Simulation summary

We ran r²SCAN+rVV10 on a surface O atom (bonded to 5 Al; 2.1 Å below the adsorbate-free surface's top heavy atom) beside reacted trisilylamine (split into H8NSi3 (on Al and O) and H (on Al)) on clean α-Al2O3(0001) (areal coverage of 0.73 per square nanometer) (remark: other products may be lower) and found that its d_min(O–Al) is 1.89 angstrom and its O-Al bond length (max) is 2.19 angstrom.